Calculated properties

When the reaction Mg (adatom) + Ga (top layer) → Mg (top layer) + Ga (adatom) (an adatom's exchange into the top layer) on bare GaAs(110) surface (A = 1.35 nm² per surface cell) is calculated with transition-state theory on r2SCAN+rVV10 (remark: not checked against measurements), the log10 of the rate coefficient for crossing the barrier, in s⁻¹, at 400 °C is 4.5, the log10 of the rate coefficient for crossing the barrier, in s⁻¹, at 550 °C is 6.1 and the log10 of the rate coefficient for crossing the barrier, in s⁻¹, at 700 °C is 7.2.
We ran transition-state theory on rev-vdW-DF2//r2SCAN+rVV10 on the reaction H* + H* → H2(g) (recombinative desorption) at the two atoms of one dimer (Ge-H and Ge-H) on otherwise adsorbate-free Si(001)-(2×1) (A = 2.36 nm² per surface cell) (remark: r2SCAN+rVV10 missed its lab check on barriers; a higher saddle may lie on the way; other bonds change too; the surface rearranged as it relaxed) and found that its log10 of the rate coefficient for crossing the barrier, in s⁻¹, at 400 °C is 0.8, its log10 of the rate coefficient for crossing the barrier, in s⁻¹, at 600 °C is 3.8, its log10 of the rate coefficient for crossing the barrier, in s⁻¹, at 800 °C is 5.6 and its log10 of the rate coefficient for crossing the barrier, in s⁻¹, at 1000 °C is 6.9.
We ran transition-state theory on ωB97M-V//r2SCAN+rVV10 on the reaction CH3* + H* → CH4(g) (recombinative desorption) at two bonded surface atoms (Ga-CH3 and N-H) on otherwise bare GaN(10-10) surface under +3.0% biaxial strain (A = 1.40 nm² per surface cell) (remark: r2SCAN+rVV10 missed its lab check on barriers) and found that its log10 of the rate coefficient for crossing the barrier, in s⁻¹, at 700 °C is 0.7, its log10 of the rate coefficient for crossing the barrier, in s⁻¹, at 900 °C is 2.8 and its log10 of the rate coefficient for crossing the barrier, in s⁻¹, at 1100 °C is 4.4.
We ran transition-state theory on RPBE//r2SCAN+rVV10 on the etch step *WF3 + *F → WF4(g) (the W is an adatom, and takes F from the terrace) on F-covered W(110) (0.9 F atoms per nm² on the terrace) (surface area of 1.13 nm² per cell) (remark: not checked against measurements; the products lie above the transition state) and found that its log10 of the rate coefficient for barrier crossing in s⁻¹ at 25 °C is -4.1, its log10 of the rate coefficient for barrier crossing in s⁻¹ at 250 °C is 3.2 and its log10 of the rate coefficient for barrier crossing in s⁻¹ at 600 °C is 7.1.